DFT results

- Bi5AlGeO12 (C2), (100) surface: r2SCAN CH4 adsorption energy ΔE_ads in the molecular state from r2SCAN -0.13 eV
- (101)-oriented Sc5O7 surface (C2/m, no. 12): r2SCAN CH4 adsorption energy ΔE_ads in the molecular state from r2SCAN -0.16 eV
- (10-14)-oriented NiZnLa2O6 surface (R-3, no. 148): r2SCAN CH4 adsorption energy ΔE_ads in the molecular state from r2SCAN -0.15 eV
- Re7B3 (P63mc), (0001) surface: r2SCAN CH4 adsorption energy ΔE_ads in the molecular state from r2SCAN -0.16 eV
- (010)-oriented Cu3AsSe3S surface (Cm, no. 8): r2SCAN CH4 adsorption energy ΔE_ads in the molecular state from r2SCAN -0.07 eV
- (001)-oriented Nb2Li6O7 surface (P-1, no. 2): r2SCAN CH4 adsorption energy ΔE_ads in the molecular state from r2SCAN -0.17 eV
- (01-1)-oriented Ni7Ta3 surface (P-1, no. 2): r2SCAN CH4 adsorption energy ΔE_ads in the molecular state from r2SCAN -0.19 eV
- (110)-oriented CsCl-type ruthenium monoaluminide surface: r2SCAN CH4 adsorption energy ΔE_ads in the molecular state from r2SCAN -0.12 eV